Calculated properties

HSE predicts that a HfZrSbAs(11-20) slab (P-3m1, #164) (d_slab = 9.7 Å) (remark: doubtful: it includes the strain energy of another functional's geometry) has a surface energy of 1.51 J/m2. PET-OMat-S (machine-learned potential) predicts that the (110) surface of Fe4PtPd2Ni3 (P4mm) (5.5 Å film) has a surface energy of 2.03 J/m2. GGA-PBEsol predicts that a HfO2(100) slab (Pmn2_1, #31) (d_slab = 6.8 Å) has a surface energy of 1.72 J/m2. WC gives a Sr8Ag(001) slab (I4/mmm, #139) (d_slab = 4.4 Å) (remark: doubtful: it includes the strain energy of another functional's geometry) a surface energy of 0.62 J/m2.